Calculated properties

CdHgS₃SeZn₂ (space group #1) / PBEsol+D3 (remark: doubtful: it includes the strain energy of another functional's geometry) / ΔH_mix relative to CdZn₃S₃Se (Cm) and CdHg₃S₃Se (Cm) 7.285 meV per atom
MnNbO₆Zn₂ (space group #1) / DFT-PBEsol / ΔEf -1.9 eV/atom
HfS₂Se₆Sn₃ (space group #10), tellurium substitutional on sulfur (Te_S), on 1 of 4 sublattice sites / MS-B86bl / calculated E_gap (HOMO-LUMO) 0.000 eV
O₂Pb (010) surface (space group #58), 12.5 Å thick / DFT (r2SCAN) / ionization potential 7.9 eV